Simulation summary

BiInSe3 [Pnma] by hybrid DFT (HSE06) => energy of formation -0.50 eV per atom